Crystal & System & Functional & Δz(TiH, t = 108.99 fs) [Å] & Δz(TiH, t = 138.99 fs) [Å] & Δz(TiH, t = 174.99 fs) [Å] & Δz(TiH, t = 216.99 fs) [Å] \\
\hline
initially bare TiN(100), then modified (added H: 8.4 per nm²) & recoil ejection of TiH from the surface, kick along the outward normal to the group TiH as a whole, which has 4 Ti-N and 1 Ti-H bonds to the surface and whose Ti lies 2.78 Å below the highest atom, 0.71 nm² cell at 0 K, one trajectory after a recoil of 8.8 eV & r2SCAN molecular dynamics & 3.52 & 4.01 & 4.50 & 5.01 \\